The reaction N-H* + MoCl5 → N-MoCl4* + HCl at a full inhibitor layer of pinacolborane (bound by HBpin + H* → BC6H12O2* + H2; 1.7 per nm²) on amorphous Si3N4 with 4.3 NH2 and 4.3 NH per nm² (1.16 nm² cell, gas at 10 Pa) was studied in transition-state theory on r2SCAN+rVV10 (remark: not checked against measurements; its edge-sharing tetrahedra may be unusually reactive; one patch of a glass that a learned potential made; other bonds change too; the slab has a lower form; with estimated vibrations), where its log10 of the net rate per site in s⁻¹ at 250 °C, for this reaction in the absence of competing ones equals -2.2, its log10 of the net rate per site in s⁻¹ at 400 °C, for this reaction in the absence of competing ones equals -2.0 and its log10 of the net rate per site in s⁻¹ at 550 °C, for this reaction in the absence of competing ones equals -1.8. An O atom (bonded to 1 In and 2 Ga; 2.73 Å from the defect) at an O vacancy holding two H (charge 0; as two H on metals; the missing O was bonded to 2 In and 2 Zn; nearest metals In at 2.0 Å, Zn at 2.2 Å, In at 2.3 Å, Zn at 2.5 Å and Zn at 3.5 Å) in amorphous InGaZnO4 of low density (5.53 g/cm³) was studied in DFT-r2SCAN (remark: not checked against measurements; a learned potential made the glass; with the core hole its sign may differ), where its O 1s BE shift (initial state only) vs. mean O BE of the defect-free film equals 0.30 eV and its O 1s BE shift (initial state only, same atom, defective minus pristine) equals -0.22 eV.